- (-111)-oriented monoclinic HfO2 after surface hydroxylation (2.3 × 10¹⁴ terminal and 2.3 × 10¹⁴ bridging OH groups/cm²), O atom (in C8H19HfO3; bonded to C and Hf, and to Hf of the surface) of the adsorbed product of the step O-Hf(OtBu)3* + H2O → O-Hf(OH)(OtBu)2* + tBuOH (earlier: Hf(OtBu)4 binds at O-H and loses OtBu as tBuOH), coverage 0.76 per nm²: r2SCAN on r2SCAN+rVV10 geometries (remark: the product may have lower forms) ground-state partial charge on O from Bader analysis -1.23 e, final-state partial charge on O from Bader analysis, including the charge of the core hole -0.73 e, Bader electrons gained by the adsorbate upon core-hole creation (overestimates the charge transfer) 0.21